tetragonal intermetallic Au$_3$Pt in No. 139 / DFT (PBEsol) / intrinsic resistivity at 300 K 2.4 μΩ-cm